pristine AlN(101̄0), Al atom (in C2H6Al; bonded to 2 C, and to 2 N of the surface) of reacted AlMe3 (split into C2H6Al (on Al and N) and CH3 (on Al)), at a coverage of 1.08/nm²
functional: HSE06 ΔSCF on r²SCAN+rVV10 geometries
remark: its lab check passed, but had no case like this; other products may be lower
Al 2p3/2 BE shift from the substrate signal: 1.09 eV

pristine RuAl(110), surface Al atom (bonded to 6 Ru and 4 Al, and to Br of the adsorbate; 0.1 Å below the adsorbate-free surface's top heavy atom) beside reacted HBr (split into Br (on Al and Ru) and H (on Ru)), at a coverage of 1.00/nm²
functional: PBEsol ΔSCF on r²SCAN+rVV10 geometries
remark: its lab check passed, but had no case like this; other products may be lower
Al 2p3/2 BE shift from the substrate signal: 0.83 eV

hydroxyl-terminated α-Al₂O₃(0001) at a bridging OH coverage of 15.3 nm⁻², surface Al atom (bonded to 5 O; 1.3 Å below the adsorbate-free surface's top heavy atom) beside the adsorbed product of the step OH* + CF3COOH → O2CCF3* + H2O, at a coverage of 0.73/nm²
functional: r²SCAN ΔSCF on r²SCAN+rVV10 geometries
remark: its lab check passed, but had no case like this; the product may have lower forms
Al 2p3/2 BE shift from the substrate signal: 0.40 eV
Al 2p3/2 XPS shift due to initial-state effects, measured from the substrate's own peak: 0.22 eV
final-state contribution to the Al 2p3/2 core-level shift relative to the substrate peak: 0.18 eV

bare W(110) slab, Al atom (in C4H10AlO; bonded to O and C, and to 2 W of the surface) of reacted AlMe2(OiPr) (split into C4H10AlO (on W) and CH3 (on W)), at a coverage of 0.88/nm²
functional: PBEsol ΔSCF on r²SCAN+rVV10 geometries
remark: not checked against measurements; other products may be lower
core-level Al 2p3/2 binding-energy shift (relative to Al bonded to O and 2 C in gaseous AlMe2(OiPr), after adding the adsorbate-free surface's work function): -1.81 eV

amorphous HfO₂ with a surface OH density of 6.7 nm⁻², Al atom (bonded to 3 C, and to O of the surface) of intact adsorbed AlEt3, at a coverage of 0.84/nm²
functional: PBEsol ΔSCF on r²SCAN+rVV10 geometries
remark: not checked against measurements; one small patch, and a learned potential made the glass
Al 2p3/2 BE shift vs. Al bonded to 3 C in AlEt3(g): -2.72 eV

α-cristobalite SiO2(101) with 4.9 single silanols per nm², Al atom (bonded to H and 2 C, and to O of the surface) of intact adsorbed AlHMe2, coverage 0.61 per nm²
functional: r²SCAN ΔSCF on r²SCAN+rVV10 geometries
remark: not checked against measurements
core-level Al 2p3/2 binding-energy shift (relative to Al bonded to H and 2 C in gaseous AlHMe2): -1.12 eV
initial-state part of the Al 2p3/2 shift (relative to Al bonded to H and 2 C in gaseous AlHMe2): -0.14 eV
final-state (screening) part of the Al 2p3/2 shift (relative to Al bonded to H and 2 C in gaseous AlHMe2): -0.98 eV

bare Ru(0001) slab, Al atom (bonded to 2 C and Cl, and to 3 Ru of the surface) of intact adsorbed AlMe2Cl, at a coverage of 0.99/nm²
functional: r²SCAN ΔSCF on r²SCAN+rVV10 geometries
remark: not checked against measurements; at best metastable, as a reacted form is lower
Al 2p3/2 XPS chemical shift vs. gas-phase Al(CH3)2Cl (its Al bonded to 2 C and Cl), corrected by adding the work function of the surface without the adsorbate: -2.51 eV
initial-state part of the Al 2p3/2 shift (relative to Al bonded to 2 C and Cl in gaseous AlMe2Cl, after adding the adsorbate-free surface's work function): 0.57 eV
final-state (screening) part of the Al 2p3/2 shift (relative to Al bonded to 2 C and Cl in gaseous AlMe2Cl, after adding the adsorbate-free surface's work function): -3.08 eV

gaseous tris(acetylacetonato)aluminium (Al(acac)3), Al atom (bonded to 6 O), free gas-phase molecule
functional: r²SCAN ΔSCF on r²SCAN+rVV10 geometries
remark: its lab check passed, but lacked some of these elements
aluminum 2p3/2 core-electron binding energy shift (ΔCEBE) from Al bonded to 3 Cl in gaseous AlCl₃: -3.48 eV
initial-state contribution to the Al 2p3/2 core-level shift relative to Al bonded to 3 Cl in gas-phase AlCl₃: -3.33 eV
final-state effect on the Al 2p3/2 core-electron binding energy shift from Al bonded to 3 Cl in gaseous AlCl₃: -0.15 eV